First-principles data

Task: estimate the PBEsol result for substitutional Mn on the Cu site in zirconium copper phosphide (Zr2CuP) (Amm2) (1 in 7) (remark: doubtful: it relaxed to a cell whose proportions differ from the given one's by over 8%).
Answer: density of states within about 0.4 eV of the Fermi level 0.674 states/eV per atom

Q: What does PBEsol give for the neutral F interstitial in In2Ga2N3As (Cm) (32-atom cell)?
A: The density of states within about 0.4 eV of the Fermi level is 0.074 states/eV per atom.

Q: What does PET-OMAD-S (machine-learned potential) give for InGa3AsBiSb2 (Fmm2)?
A: The energy of formation is -0.1 eV per atom.

Q: What does r2SCAN+D3(BJ) give for the neutral P vacancy (site 1 of 2) in In6NP2As3 (P1) (24-atom cell, from the pure elements)?
A: The defect formation energy is 2.0 eV.

Task: estimate the HSE06 result for a (001) slab of scandium nickel germanide (ScNi2Ge3) (I4/mmm) (11.9 Å film) (remark: doubtful: it includes the strain energy of another functional's geometry).
Answer: surface energy 1.4 J/m²

Q: What does r2SCAN+D3(BJ) give for ordered Hf0.75Ti0.25SSe (P-3m1)?
A: The calculated gap between filled and empty levels is 0.123 eV.

Task: estimate the vdW-DF-cx result for substitutional Y on the La site in lanthanum gold silicide (LaAuSi) (P-6m2) (1 in 8).
Answer: density of states within about 0.4 eV of the Fermi level 0.671 states/eV per atom

Q: What does r2SCAN give for substitutional Mn on the Ti site (site 1 of 4) in Ti8CN4 (P-4m2) (1 in 16)?
A: The substitution energy is 2.1 eV.